Calculated properties

Crystal  Symmetry  Method  Calculated E_g^G₀W₀ [eV]
KAlTe2  I4/mcm, #140  G0W0 from r2SCAN  3.08
Tl5Hg2I4Br5  I4/mcm, #140  G0W0 from r2SCAN  3.51